HSE06 run on MnNi2Al3, (110) film, about 8 Å thick, with Ga for the outermost Al finished: calculated E_g = 0.00 eV
HSE06 run on tetragonal potassium manganese trifluoride in I4/mcm (remark: not the ground state) finished: calculated E_g = 3.90 eV
HSE06 run on Sn3ZnMgPb3S8 in Cm finished: calculated E_g = 1.08 eV
HSE06 run on (110) SiGe surface in Fmmm, d_slab = 12.7 Å, hydrogen termination finished: calculated E_g = 1.18 eV; vs expt.: Si0.5Ge0.5 (alloy, amorphous): optical gap 1.45 eV (film, hydrogenated a-Si,Ge:H, about 50 at.% Ge, glow discharge, Tauc plot)
HSE06 run on intermetallic Pd7In, (100)-oriented slab, ~8 Å thick, outermost In replaced by Cd finished: calculated E_g = 0.00 eV
HSE06 run on (100) intermetallic SrNi2Ga2 surface in P4/nmm, film thickness 8.4 Å finished: calculated E_g = 0.00 eV
r2SCAN run on KScSe2 (potassium scandium selenide), (11-20)-oriented slab, thickness t ≈ 14 Å (ordered-cell indices), Rb substitution at the outermost K sites finished: calculated E_g = 1.76 eV
optB88-vdW run on Hf2PtS3Se3 in Cm, sheet, 2 layers finished: calculated E_g = 0.94 eV